DFT results

Q: What does HSE06 on r2SCAN geometries give for an interstitial Rh atom in fluorinated silicate glass (SiOF) containing 7% F (charge 0, mean over cells' lowest sites) (remark: not checked against measurements; the glass is a bond-switching model)?
A: The formation energy with μ_Rh set to the energy of an isolated Rh atom is -0.57 eV.

Q: What does r2SCAN+rVV10 on rescaled r2SCAN geometries give for H trapped at a vacancy of Al in PtAl2 (Fm-3m) (H next to 1 Pt and 1 Al, including the vacancy's formation, H taken from H2 gas, removed Al referred to the pure element) (remark: not checked against measurements)?
A: The dissolution energy neglecting zero-point vibrations is 2.52 eV and the energy of solution corrected for zero-point vibrations using r2SCAN frequencies is 2.54 eV.

Q: What does r2SCAN on r2SCAN+rVV10 geometries give for one Ar atom in amorphous SiO2 of low density (at one cell's lowest site, centred 3.35 Å from the nearest atom of the undisturbed glass, closest contact Ar to O 3.36 Å) (remark: not checked against measurements; the glass is a bond-switching model)?
A: The solution energy (relative to the free gas, negative if bound) is -0.07 eV.

Task: estimate the HSE06 on r2SCAN geometries result for an interstitial Ga atom in borosilicate glass with a B:Si ratio of 4:15 (charge +3, Fermi level at mid-gap, mean over cells' lowest sites) (remark: not checked against measurements; the glass is a bond-switching model).
Answer: formation energy with μ_Ga set to the energy of an isolated Ga atom 4.15 eV